First-principles data

DFT-PBEsol predicts that Ta4Nb2C5 [C2/m, monoclinic] has a Debye temperature (elastic) of 558.7 K.
DFT-PBEsol gives HfZrZn4 [Immm, orthorhombic] a Debye temperature (elastic) of 367.2 K.
DFT-PBEsol predicts that Li2SiS3 [Cmc21, orthorhombic] has a Debye temperature (elastic) of 355.1 K.
PET-OMat-S (machine-learned potential) gives Zr3CN [Imm2, orthorhombic] a Debye temperature (elastic) of 537.1 K.
DFT-PBEsol predicts that V4Cr3Ru [Pmmm, orthorhombic] has a Debye temperature (elastic) of 527.8 K.
DFT-PBEsol predicts that Ta2Mn [I4/mmm, tetragonal] has a Debye temperature (elastic) of 346.5 K.
DFT-PBEsol predicts that Y2ZnSn [P21/m] has a Debye temperature (elastic) of 276.4 K.
DFT-PBEsol predicts that SbGaO3 [Cm] has a Debye temperature (elastic) of 367.6 K.
DFT-PBEsol gives BeCdZnTe3 [P3m1] a Debye temperature (elastic) of 215.7 K.
DFT-PBEsol gives NaNi2In2 [P-1, triclinic] a Debye temperature (elastic) of 220.1 K.
DFT-PBEsol predicts that InAlTe3 [Cc, monoclinic] has a Debye temperature (elastic) of 168.7 K.
DFT-PBEsol gives RbZnP [P63/mmc, hexagonal] a Debye temperature (elastic) of 295.7 K.
DFT-PBEsol gives Bi2SbTe [R-3m, rhombohedral] a Debye temperature (elastic) of 147.2 K.
DFT-PBEsol gives La3Pd4Ga4 [Immm, orthorhombic] a Debye temperature (elastic) of 198.5 K.
DFT-PBEsol predicts that BaSrF2 [R-3m, rhombohedral] has a Debye temperature (elastic) of 222.4 K.
DFT-r2SCAN gives La2AgAuSi2 [C2/m] a Debye temperature (elastic) of 281.6 K.